Computed values

crystal & symmetry & case & functional & remark & result \\
\hline
tetragonal Zr$_5$Te$_4$ & I4/m, No. 87 & Hf substitutional on Zr (7-fold site), 1 in 15 & HSE & - & density of states within about 0.4 eV of the Fermi level 0.526 states/eV per atom \\
TaMo2S3Se3 & Cm & neutral Se interstitial, 27-atom cell & DFT-LDA & - & density of states within about 0.4 eV of the Fermi level 0.233 states/eV per atom \\
B2 VRu & Pm-3m & La substituting for V, 1 in 16 & vdW-DF3-opt2 & - & density of states within about 0.4 eV of the Fermi level 1.422 states/eV per atom \\
tetragonal CaIr$_2$Zn$_4$ & I4/mmm, No. 139 & neutral Ir vacancy, 28-atom cell & r2SCAN+SOC & - & density of states within about 0.4 eV of the Fermi level 0.495 states/eV per atom \\
L12 PtNi$_3$ & Pm$\bar{3}$m, No. 221 & - & r2SCAN+rVV10 & - & density of states within about 0.4 eV of the Fermi level 1.139 states/eV per atom; spin polarisation near the Fermi level -72.09 %; largest spin moment on one atom 0.882 μB \\
bcc Nb & - & - & LDA (VWN) & - & density of states within about 0.4 eV of the Fermi level 1.421 states/eV per atom \\
orthorhombic Sr$_5$Bi$_3$O & Fmmm, No. 69 & Sb substitutional on Bi (9-fold site), 1 in 12 & GGA-PBEsol & doubtful: the cells may differ in a second way, such as a distortion that only some of them made, so their differences needn't come from the stated change & density of states within about 0.4 eV of the Fermi level 0.217 states/eV per atom \\
ScPd4CuGa2 & P4/mmm & - & BEEF-vdW & - & density of states within about 0.4 eV of the Fermi level 0.503 states/eV per atom \\
trigonal HfV$_3$Ga$_2$N$_2$ & P3m1, No. 156 & neutral Ga vacancy (next to 6 Ga, 3 Hf and 3 V), 32-atom cell & r²SCAN & - & density of states within about 0.4 eV of the Fermi level 0.703 states/eV per atom \\
trigonal Ti$_{10}$Ge$_7$ & P$\bar{3}$1m, No. 162 & vanadium substitutional on Ti (site 2 of 3), 1 in 20 & HSE03 & - & density of states within about 0.4 eV of the Fermi level 0.534 states/eV per atom \\
CaRh2 & Fd-3m & neutral Ca vacancy, 24-atom cell & optB88-vdW & doubtful: the average over energy may be far from the value at the Fermi level itself, and can even change the other way & density of states within about 0.4 eV of the Fermi level 1.223 states/eV per atom \\
Ag7Cu2 & R-3 & neutral Cu interstitial, 36-atom cell & SOGGA11 & doubtful & density of states within about 0.4 eV of the Fermi level 0.252 states/eV per atom \\
orthorhombic PdSi$_2$P$_3$ & Imm2, No. 44 & - & LAK & - & density of states within about 0.4 eV of the Fermi level 0.129 states/eV per atom \\
MnAl12 & Im-3 & - & r2SCAN+SOC & - & density of states within about 0.4 eV of the Fermi level 0.284 states/eV per atom \\
hexagonal Mn$_4$NiAuN$_2$ & P$\bar{6}$m2, No. 187 & - & GGA-PBEsol & - & density of states within about 0.4 eV of the Fermi level 0.675 states/eV per atom; spin polarisation near the Fermi level -23.79 %; largest spin moment on one atom 2.220 μB \\
trigonal ZrTiSe$_3$Te & P3m1, No. 156 & - & HSE06+D3(BJ) & doubtful & density of states within about 0.4 eV of the Fermi level 0.166 states/eV per atom \\
trigonal Zr$_6$PdSn$_2$ & P31m, No. 157 & - & HISS & - & density of states within about 0.4 eV of the Fermi level 0.619 states/eV per atom \\
orthorhombic NbMo$_3$S$_4$Se$_4$ & Pmm2, No. 25 & neutral Se-on-Mo antisite (site 1 of 3), 24-atom cell & rev-vdW-DF2 & - & density of states within about 0.4 eV of the Fermi level 0.469 states/eV per atom \\
Sc3ZnO & P63/m & neutral O vacancy, 30-atom cell & GGA-PBEsol & - & density of states within about 0.4 eV of the Fermi level 0.924 states/eV per atom \\
orthorhombic TiSSe & Cmc2$_1$, No. 36 & - & r2SCAN+D3(BJ) & - & density of states within about 0.4 eV of the Fermi level 0.289 states/eV per atom \\
orthorhombic Y$_4$Co$_2$NiGa & Pmm2, No. 25 & - & WC & - & density of states within about 0.4 eV of the Fermi level 0.918 states/eV per atom \\
cubic MgScRh$_4$ & F$\bar{4}$3m, No. 216 & Cd substitutional on Mg, 1 in 4 & r2SCAN+rVV10 & - & density of states within about 0.4 eV of the Fermi level 0.835 states/eV per atom \\
gamma-TiAl & P4/mmm & Ru substituting for Ti, 6.25% Ru & HSE & - & density of states within about 0.4 eV of the Fermi level 0.557 states/eV per atom \\
trigonal Hf$_4$PtSe$_6$Te$_4$ & P3m1, No. 156 & P substitutional on Te (site 4 of 4), 25% P & r2SCAN+D3(BJ) & - & density of states within about 0.4 eV of the Fermi level 0.251 states/eV per atom \\